## Zr8C3Sb2N3 (space group P-3m1)
r²SCAN results
unscreened plasma energy of free electrons: 3.79 eV
least unscreened plasma energy over polarisations: 2.44 eV
lowest plasmon: 16.22 eV
plasmonic quality −ε1/ε2 at 633 nm: 0.40
sunlight absorbed by an opaque piece: 39 %
daylight through a 10 nm film: 29 %

## ordered SrMg$_{0.5}$Zn$_{0.5}$Pd (space group Ibam, no. 72)
r²SCAN results
volume: 24 Å³ per atom

## lithium tantalate (space group Cmcm, no. 63)
r²SCAN results
distance to the next valence band: 0.08 eV

## CsMnZr$_{6}$I$_{14}$ (space group Cmce, no. 64)
r2SCAN+rVV10 shifted to the HSE06 gap results
calculated onset above band gap: 0.10 eV
onset of direct absorption at 10 per μm: 2.95 eV
direct absorption at 589 nm: 0.015 per μm
efficiency of an ideal solar cell 0.5 μm thick by direct absorption: 18.1 %

## HfFe$_{4}$Ga (space group F$\bar{4}$3m, no. 216)
r²SCAN results
mean Bader charge (Hf): 1.46 e
mean Bader charge (Fe): -0.35 e
mean Bader charge (Ga): -0.06 e

## Tl$_{2}$Ag(CO$_{3}$)$_{2}$ (space group C2/m, no. 12)
r2SCAN shifted to the HSE06 gap results
refractive index at 589 nm (along b): 1.07
refractive index at 589 nm (at 17° from a): 1.97
refractive index at 589 nm (at 45° from c): 2.12

## Ta$_{3}$Ir$_{5}$ (space group Cmmm, no. 65)
r²SCAN results
elastic constant (C44): 206 GPa
elastic constant (C55): 182 GPa
elastic constant (C66): 161 GPa

## potassium hexabromohafnate (space group P2$_{1}$/c, no. 14)
r2SCAN+rVV10 results
mean electron effective mass: 3.20 electron masses

## Tl$_{2}$CuPu$_{3}$O$_{12}$ (space group C2/m, no. 12)
r2SCAN shifted to the HSE06 gap results
refractive index at long wavelengths: 2.35
electronic permittivity: 5.52
refractive index at 589 nm: 2.60
birefringence at long wavelengths: 0.193
birefringence at 589 nm: 0.296
onset of direct absorption at 1 per μm: 2.37 eV

## K$_{4}$Ge$_{9}$O$_{20}$ (space group I4$_{1}$/a, no. 88)
r²SCAN results
volume: 14 Å³ per atom

## Ca$_{3}$In$_{2}$Ge$_{3}$ (space group Cmcm, no. 63)
r²SCAN results
volume: 25 Å³ per atom

## Sc$_{4}$AsP$_{2}$S (space group P2/m, no. 10)
r²SCAN results
volume: 19 Å³ per atom

## LaW4O12 (space group Im-3m)
r2SCAN+U results
sizes of spin moments (with spin-orbit coupling, W): 0.19 μB
net spin moment (with spin-orbit coupling): 1.42 μB per formula unit

## Sr$_{2}$Sn (space group Pnma, no. 62)
r²SCAN results
electron mass (along b): 0.12 m_e
electron mass (along a): 0.55 m_e
electron mass (along c): 0.62 m_e

## ZrCo$_{2}$P$_{2}$ (space group I4/mmm, no. 139)
r²SCAN results
shear modulus: 117 GPa
Young's modulus: 295 GPa
Poisson ratio: 0.26
density: 7.11 g/cm³
hydrostatic bulk modulus: 205 GPa
universal anisotropy index: 0.06

## Ta$_{2}$NiTe$_{7}$ (space group C2/m, no. 12)
r2SCAN+rVV10 results
nearest neighbours (Ni–Te): 2.59 Å
nearest neighbours (Ta–Te): 2.67 Å

## ScAl3 (space group I4/mmm)
r²SCAN results
colour CIELAB (L*): 82
colour CIELAB (a*): -2
colour CIELAB (b*): 4
colour CIELAB (C*): 5

## Bi$_{2}$RhS$_{4}$Cl (space group C2/m, no. 12)
HSE06 results
calculated least direct gap: 1.58 eV
calculated band gap with spin-orbit coupling: 1.25 eV
calculated least direct gap with spin-orbit coupling: 1.47 eV

## SrZr$_{3}$N$_{4}$ (space group P6$_{3}$/mmc, no. 194)
r²SCAN results
reflectance (450 nm): 14 %
reflectance (550 nm): 27 %
reflectance (633 nm): 83 %
reflectance (650 nm): 84 %

## Ag$_{2}$HfF$_{7}$ (space group C2/c, no. 15)
r²SCAN results
formation energy: -2.7 eV per atom

## MgFe$_{11}$O$_{18}$ (space group P1, no. 1)
r2SCAN+U results
net magnetic moment: 0.1 μB per atom

## YCuSn$_{2}$ (space group P4/nmm, no. 129)
r²SCAN results
wavelength (dip in reflectance): 520 nm
reflectance (dip in reflectance): 42 %

## ordered ScRh$_{2}$In$_{0.5}$Ga$_{0.5}$ (space group P4/mmm, no. 123)
r²SCAN results
electrons per atom (filled shells, In 5p): 2.2
band centre from the Fermi level (filled shells, In 5p): -3.58 eV
electrons per atom (filled shells, Ga 4s): 1.2
band centre from the Fermi level (filled shells, Ga 4s): -7.33 eV
electrons per atom (filled shells, Ga 4p): 2.2
band centre from the Fermi level (filled shells, Ga 4p): -3.68 eV

## FrY(SeO$_{4}$)$_{2}$ (space group P$\bar{3}$, no. 147)
r²SCAN results
field gradient Vzz (Fr): 13.7 ×10²¹ V/m²
field gradient's asymmetry (Fr): 0.00
field gradient Vzz (Y): -1.84 ×10²¹ V/m²
field gradient's asymmetry (Y): 0.00
field gradient Vzz (Se): -6.14 ×10²¹ V/m²
field gradient's asymmetry (Se): 0.00